DFT results

Compound	Space group	Case	Method	Work function [eV]	experimental value
orthorhombic dicobalt phosphide	-	(100) surface plane	r²SCAN	4.17	-
RuPt	P4/nmm	(102) surface	r²SCAN	5.33	-
B1 zirconium(IV) carbide	-	(100) surface plane	r²SCAN	4.10	ZrC (Fm-3m): work function = 3.8 eV
hexagonal Mn5Si3	-	(0001) surface plane	r²SCAN	3.46	-
CoPtP4	P21/c	(11-1) surface, no spin	r²SCAN	5.05	-
purple plague (gold dialuminide)	#225	(331) surface plane	r²SCAN	4.48	-
tetragonal Zr2NiOsSb2	#115	(001) surface plane, without spin polarization	r²SCAN	3.61	-
AgCuO2	P21/c	(001) surface	r²SCAN	5.50	-
HfTa8MoGa2	Cccm	(101) surface	r²SCAN	3.95	-
LiGe	I41/amd	(116) surface	r²SCAN	3.77	-
ε-cobalt monosilicide	-	(100) surface plane, without spin polarization	r²SCAN	4.56	CoSi (P213): work function = 4.87 eV (polycrystal)
delta-AuSn	P63/mmc	(10-10) surface	r²SCAN	4.32	-
NdZrCrB6	Pbam	(231) surface	r²SCAN	3.74	-
ZrTeS	P21/m	(001) surface	r2SCAN+rVV10	5.15	-
tetragonal LuNi2B2C (lutetium nickel borocarbide)	#139	(110) surface plane, without spin polarization	r²SCAN	3.86	-
Zr8Tc	R32	(10-10) surface	r²SCAN	4.08	-
tetragonal SrZn2Sb2	#129	(101) surface plane	r2SCAN+rVV10	3.12	-
tetragonal FeCoNi2	#123	(101) surface plane	r²SCAN	4.56	-
hexagonal AcBeSi	#194	(10-13) surface plane	r²SCAN	3.03	-
cubic Ni2BeAl	#225	(331) surface plane, without spin polarization	r²SCAN	4.75	-
hexagonal LiLuMo3O8	#186	(10-10) surface plane	r²SCAN	4.53	-
cubic Fe3Cu	#225	(210) surface plane	r²SCAN	4.25	-
orthorhombic ReMn2B	#63	(010) surface plane	r²SCAN	4.44	-
rhombohedral Ti3N	#167	(11-23) surface plane	r²SCAN	4.04	-